hydrogenated amorphous silicon, with 10% H (modelled as H12Si108), reaction Si-H + HCl → Si-Cl + H2 of one molecule with one Si-H bond, at one 1.49 Å bond picked for a low transition state, with the attacked Si bonded to H at 1.49, Si at 2.40, Si at 2.44 and Si at 2.47 Å, and the leaving H to 1 Si
functional: r2SCAN+rVV10
remark: barely checked against measurements; a learned potential made the glass; other bonds change too; some cells of the glass have a lower form; probably about 0.2 eV too low, to judge by coupled cluster on molecules; the highest of 2 saddles; a higher saddle may lie on the way
saddle-point energy (isolated molecule + pristine glass taken as zero): 0.59 eV

Cl adsorbed on clean Si(111)-2×2 (adatom and rest-atom structure), 5.2 atoms/nm², removal of one surface atom as SiCl4(g), surface unit cell of 1.53 nm²
functional: r2SCAN+rVV10
remark: not checked against measurements; a rebuilt layer, which a real surface needn't reach; an upper bound
lowest removal energy found among the sites, with any ligands supplied by the surface: 5.20 eV

4H-SiC (space group P63mc), Mg on Si's site next to vanadium (V, which isn't a vacancy) on Si's site, 4H polytype, charge -1, Cs symmetry, local vibrational mode: the highest of 5, mostly of atoms other than the defect's Mg
functional: RPBE at r2SCAN's lattice
remark: the structure may be metastable in r2SCAN; may lie within the host's longitudinal optical band
harmonic frequency ω: 958 cm⁻¹

monoclinic zirconia (space group No. 14), zirconium-site iron, charge -2, spin 2, about C1 symmetry, nucleus: Fe with 6 O at 2.09 to 2.34 Å, part of the defect and with the most spin
functional: DD-PBE0 on HSE06 geometries
remark: transition-metal guests' couplings missed their lab check; the orbital term is left out, and may be large
⁵⁷Fe isotropic HFC constant: -21.7 MHz
axial component T of the ⁵⁷Fe hyperfine tensor (A∥ = a_iso + 2T): 5.75 MHz

gaseous Nb(SiCl2CH3)(CH3)2Cl2
functional: ωB97X-D3(BJ)
net dipole moment: 2.75 D

an adatom of Si on free-standing monolayer 1T-SnS2
functional: hybrid DFT (HSE06)
remark: depends on the cell's size; at one charge the adatom has sunk in, nearly as a split interstitial; the same atoms are lower as another defect; such values missed their lab check
(0/-1) defect level above the top of the valence band: 2.55 eV
(0/-1) defect level below the bottom of the conduction band: -0.02 eV
defect level ε(0/-1) with respect to the vacuum level: -4.90 eV

gallium antimonide (space group No. 216), under (111)[-1-12] shear, all other stress components relaxed
functional: DFT (r2SCAN)
strain normal to the shear plane at 1.4% shear strain: 0.0 %
strain normal to the shear plane at 3.5% shear strain: 0.0 %
strain normal to the shear plane at 7% shear strain: 0.2 %
strain normal to the shear plane at 10.5% shear strain: 0.4 %
strain normal to the shear plane at 14% shear strain: 0.8 %
strain normal to the shear plane at 17.5% shear strain: 1.2 %

Al(Me-amd)I adsorbed on Al-terminated Ni2Al3(10-11), Me-amd: N,N'-dimethylacetamidinate
functional: rev-vdW-DF2
work function change upon adsorption at one adsorbate per 1.21 nm²: 0.24 eV
maximum harmonic vibrational wavenumber of the adsorbate: 3007 cm⁻¹

Ge(100)-(2×1) fully covered by OH–Ge–Ge–H dimers, all oriented the same way within the row, etch step (*Ge)2(*GeH)Ge(OH) + HCl(g) → (*Ge)2GeCl(OH) + *GeH2 (HCl breaking the Ge-Ge dimer bond), at the Ge coordinated before reaction to one O (1.80 Å) and three Ge (2.44, 2.45, 2.51 Å), the 2.51 Å bond breaking, 1.28 nm² cell
functional: HSE06-D3(BJ)//r2SCAN+rVV10
remark: not checked against measurements; a proton is already shared or passed in the adsorbed state
adsorption energy of the pre-reaction complex (negative if exothermic): -0.75 eV

BiSbTe3 (space group No. 10), tellurium-site tin, ordered alloy, 2n site, 1 Sb + 2 Bi nearest neighbours at a mean 3.04 Å, elemental reservoirs
functional: hybrid DFT (HSE06)
remark: an unsure finite-size correction; not checked against measurements
defect formation energy with EF halfway between the VBM and CBM: 1.08 eV
lowest-formation-energy charge state at midgap: -2 e
formation energy at the VBM for charge state +2: 0.95 eV
formation energy at the VBM for charge state 0: 1.28 eV
formation energy at the VBM for charge state -2: 1.72 eV

clean Al(111), ordered monolayer of the alcohol C10H5F17O (R-OH → RO* + ½ H2, R = 1H,1H,2H,2H-perfluorodecyl), packing density 2.9 molecules/nm², 1 per supercell
functional: rev-vdW-DF2
remark: not checked against measurements
φ (uncoated substrate): 4.24 eV

O interstitial in 1:4:1 (In:Ga:Zn) amorphous In-Ga-Zn oxide
functional: HSE06 (relaxed in HSE06)
remark: a learned potential made the glass; not checked against measurements, and a related check on crystals missed
width (standard deviation) of the distribution over sites of VBM-referenced (0/-2) transition levels: 0.29 eV

gaseous Te(OH)(OtBu)⁻, doublet, anion of: (tert-butoxo)(hydroxo)tellurium
functional: ωB97X-D3(BJ)
q_Hirshfeld(Te): -0.08 e
Hirshfeld charge on the hydroxyl group: -0.39 e
Hirshfeld charge on the tert-butoxide ligand: -0.54 e
net Hirshfeld spin population at the Te site: 0.77
Hirshfeld fragment spin population ρ_spin of the hydroxo ligand: 0.11
Hirshfeld α − β electron population of the tBuO ligand: 0.12

reaction TiCl4(g) + 8 SiH2I2(g) → TiSi2(s) + 4 SiI4(g) + 2 SiCl2(g) + 8 H2(g), per TiCl4 consumed
functional: RPBE//rev-vdW-DF2
remark: this method missed its lab check, putting depositions too far uphill
ΔEel for the reaction: 3.46 eV
reaction free energy at 200 °C with each gas at 1 bar: 1.03 eV
reaction free energy at 300 °C with each gas at 1 bar: 0.60 eV
reaction free energy at 400 °C with each gas at 1 bar: 0.15 eV

Ga-Zn-O in the amorphous phase (Ga:Zn at. ratio 1:1), O atom (bonded to 1 Ga and 3 Zn; 2.85 Å from the defect) at an O vacancy with one H 3.9 Å away (charge -1; as H on metal; the missing O was bonded to 3 Ga; the metals nearest to the vacant site are Ga at 1.3 Å, Ga at 1.5 Å, Zn at 1.8 Å, Zn at 3.2 Å and Zn at 3.3 Å)
functional: DFT (r2SCAN)
remark: not checked against measurements; a learned potential made the glass; metals trap two of the electrons; without the cell's charged background, about 0.2 eV higher per unit of positive charge; with the core hole its sign may differ
initial-state chemical shift of the O 1s binding energy from its mean in the defect-free film: 0.56 eV
O 1s BE shift (initial state only, same atom, defective minus pristine): 0.10 eV

a-SiO2 with 4.1 surface OH sites per nm², band of the skeletal bend at N bonded to two C and Hf (mixed with the skeletal bend at Hf bonded to two N and two O; one mode per cell) at the reacting site before the step O-H* + (O)2Hf(NEtMe)2* → (O)3Hf(NEtMe)* + HNEtMe (earlier: Hf(NEtMe)4 binds at O-H and loses NEtMe as HNEtMe, then the grafted group loses NEtMe as HNEtMe to another O-H), 1.5 nm² supercell
functional: r2SCAN+rVV10
remark: such values missed their lab check in r2SCAN+rVV10; one small patch, and a learned potential made the glass
harmonic frequency ω: 445 cm⁻¹
ν̃_harm with H replaced by ²H: 399 cm⁻¹